Simulation summary

Q: What does DFT-r2SCAN give for WNa2O4 (space group I-42m, #121) (remark: doubtful: two programs disagree under PBEsol)?
A: The lattice constant c is 8.299 Å.

Task: estimate the DFT (LDA) result for Al2In5As5P2 (space group R3m, #160) (remark: doubtful: it includes the strain energy of another functional's geometry).
Answer: formation energy -0.26 eV per atom

Task: estimate the PBEsol+SOC result for CoFe2 (space group P-3m1, #164).
Answer: density of states within about 0.2 eV of the Fermi level 0.451 states/eV per atom, largest spin moment on one atom 2.681 μB and largest orbital moment on one atom, in size 0.077 μB

Task: estimate the revTPSS result for MgCdSTe (space group P3m1) (-0.5% uniaxial strain along [0001]).
Answer: volume 29.3 Å³ per atom

Q: What does DFT-r2SCAN give for Ba2Sr2Ti2Se7S (space group P1)?
A: The mean electron effective mass is 1.40 electron masses.

Task: estimate the GFN1-xTB (tight binding) result for rock-salt AlAs.
Answer: energy relative to the zinc blende structure -87.63 meV/atom

Q: What does MACE-MPA-0 (machine-learned potential) give for BiAcRb2S4 (space group P2/m, #10)?
A: The bulk modulus is 35 GPa.

Task: estimate the DFT-HSE06 result for Ru2NbTi (space group P4/mmm, #123) (+1.2% shear strain between [100] and [001]).
Answer: density of states within about 0.2 eV of the Fermi level 0.533 states/eV per atom, mean Fermi velocity 4.836 10⁵ m/s, energy relative to the unstrained cell 0.677 meV/atom and shear stress 1.206 GPa

Task: estimate the GFN1-xTB (tight binding) result for Si3CGe2 (space group I-4m2) (-3.6% uniaxial strain along [110], other dimensions held).
Answer: density of states within about 0.2 eV of the Fermi level 0.076 states/eV per atom, energy relative to the unstrained cell 12.53 meV/atom and uniaxial stress, positive in tension -6.048 GPa

Q: What does DD-RSH-CAM give for RbSnP (space group R3m) (on the lattice of KSnP)?
A: The calculated smallest direct gap is 1.375 eV.

Task: estimate the DFT-r2SCAN result for TiCu2BaO3Se (space group P1, #1).
Answer: lowest optical phonon at the zone centre (negative if imaginary) 81.67 cm⁻¹, mean electronic relative permittivity 5.718 and long-wavelength refractive index (mean over directions) 2.391

Task: estimate the DFT (LDA) result for Al3Ru4Mo (space group P4/mmm, #123) (remark: doubtful: it includes the strain energy of another functional's geometry).
Answer: formation energy -0.52 eV per atom

Task: estimate the r2SCAN-L result for In5AlNi2Co4 (space group I4/mmm, #139).
Answer: density of states within about 0.4 eV of the Fermi level 0.656 states/eV per atom

Q: What does DFT (LDA) give for LaAg2Si2 (space group P4/mmm, #123)?
A: The calculated band gap is 0.00 eV.

Q: What does HSEsol give for ZnPt2Rh (space group Cmmm, #65) (-3% biaxial strain in the (001) plane)?
A: The lowest optical phonon at the zone centre (negative if imaginary) is 81.56 cm⁻¹.

Task: estimate the HISS result for SnMnBaSb (space group Cmcm, #63).
Answer: calculated band gap 0.00 eV

Task: estimate the HSE12 result for V4Zr3HfGe4 (space group I4mm, #107).
Answer: density of states within about 0.4 eV of the Fermi level 0.302 states/eV per atom and energy of mixing from HfVGe and ZrVGe in the P4/nmm structure -0.175 meV/atom

Task: estimate the DFT-r2SCAN result for MgCd2HgTe4 (space group P3m1) (remark: doubtful: two programs disagree under PBEsol).
Answer: lattice thermal conductivity along the c axis at 300 K 1.536 W/(m K)

In the lab, SnHgK2Se4 (tetragonal) at ambient pressure shows a band gap of 2.01 eV.
Q: What does r2SCAN+SOC give for SnHgK2Se4 (space group I-42m, #121) (at 4 GPa)?
A: The calculated band gap is 1.77 eV.

Q: What does PET-OMat-S (machine-learned potential) give for HgCdZn2Se4 (space group Pmm2)?
A: The shear modulus (Hill average) is 19.66 GPa, the Young's modulus (Hill average) is 51.96 GPa, the Poisson's ratio (Hill average) is 0.322, the longitudinal speed of sound in a polycrystal is 3.566 km/s, the transverse speed of sound in a polycrystal is 1.829 km/s and the elastic Debye temperature is 203.7 K.

Q: What does DFT-r2SCAN give for InAg2NaCl6 (space group R3, #146) (-3% biaxial strain in the (0001) plane)?
A: The static dielectric constant is 7.6.

Q: What does r2SCANh give for CaSb2SnO6 (space group R3, #146) (+1.5% shear strain between [1-100] and [0001])?
A: The calculated band gap is 4.25 eV.

Task: estimate the DFT-PBEsol result for Sr5BaSSe3Te2 (space group Cm, #8).
Answer: formation energy -1.96 eV per atom

Task: estimate the DFT-PBEsol result for K4Na3LiS2Se2 (space group Fmm2).
Answer: mean electronic relative permittivity 3.808 and long-wavelength refractive index (mean over directions) 1.951

Q: What does revM06 give for ordered Al0.25In0.75N (space group P-43m, #215)?
A: The calculated band gap is 3.23 eV.

Task: estimate the HISS result for Cu3Si (space group Pmm2, #25).
Answer: volume 12.0 Å³ per atom

Q: What does rVV10 give for GeBi4Te7 (space group P-3m1, #164) (-1% biaxial strain in the (0001) plane)?
A: The lowest optical phonon at the zone centre (negative if imaginary) is 14.28 cm⁻¹.

Task: estimate the r2SCAN+rVV10 result for SnIr2MnSc2 (space group P-3m1, #164).
Answer: net magnetic moment 0.70 μB per atom

Task: estimate the PET-MAD-S 1.6 (machine-learned potential) result for NbTi2B2 (space group P4/mbm, #127).
Answer: elastic constant C44 112.3 GPa, Poisson's ratio (Hill average) 0.280, longitudinal speed of sound in a polycrystal 7.168 km/s, transverse speed of sound in a polycrystal 3.961 km/s and elastic Debye temperature 572.4 K

Q: What does DFT-PBEsol give for AuNaK2O (space group P4/mmm, #123)?
A: The bulk modulus is 24 GPa.

Task: estimate the PET-OMat-S (machine-learned potential) result for ZnSnBi2 (space group I-42d).
Answer: elastic constant C44 20.94 GPa, Poisson's ratio (Hill average) 0.317, longitudinal speed of sound in a polycrystal 2.801 km/s, transverse speed of sound in a polycrystal 1.451 km/s and elastic Debye temperature 146.0 K

Task: estimate the DFT-PBEsol result for Pd2MgO3 (space group Immm, #71).
Answer: formation energy -0.91 eV per atom